weberite-type TaLa3O7 was studied in r2SCAN shifted to the HSE06 gap, where its refractive index n along [100] at λ = 589 nm equals 2.11, its refractive index nb at 589 nm equals 2.09 and its refractive index along the c axis at 589 nm equals 2.08.

Within r2SCAN+rVV10 shifted to the HSE06 gap, PdSiTe3 [C2/m] is found to have a refractive index n at 17° from [100] (λ = 589 nm) of 3.54, a refractive index (589 nm, 31° from c) of 4.62 and a refractive index nb at 589 nm of 5.86.

Within r2SCAN+rVV10 shifted to the HSE06 gap, Pb3Ag2Br8 [C2/m] is found to have a refractive index at 589 nm normal to the bc plane of 2.21, a refractive index nb at 589 nm of 2.29 and a refractive index along the c axis at 589 nm of 2.29.

Within r2SCAN shifted to the HSE06 gap, AuRhS2O8 [C2/m] is found to have a refractive index (589 nm, 39° from c) of 1.97, a refractive index nb at 589 nm of 2.01 and a refractive index n at 47° from [100] (λ = 589 nm) of 2.15.

NaBiW2O8 [I-4] was studied in r2SCAN shifted to the HSE06 gap with spin–orbit coupling, where its n(E ⊥ c) at 589 nm equals 2.28 and its refractive index along the c axis at 589 nm equals 2.19.

Co3OF5 [P2_1] was studied in r2SCAN+U shifted to the HSE06 gap, where its refractive index (589 nm, 38° from c) equals 1.74, its refractive index nb at 589 nm equals 1.96 and its refractive index n at 36° from [100] (λ = 589 nm) equals 2.00.

Within r2SCAN shifted to the HSE06 gap, DyTmCu2O4 [P-3m1] is found to have a n(E ⊥ c) at 589 nm of 2.21 and a refractive index along the c axis at 589 nm of 2.02.

FrNiAlF6 [Imma] was studied in r2SCAN+U shifted to the HSE06 gap, where its refractive index n along [100] at λ = 589 nm equals 1.51, its refractive index nb at 589 nm equals 1.52 and its refractive index along the c axis at 589 nm equals 1.51.